First-principles data

Q: What does MACE-MPA-0 (machine-learned potential) give for CaMg4Pd2 in P42/mnm, no. 136 (remark: without LO-TO splitting)?
A: The ω_max(Γ) is 302 cm^-1.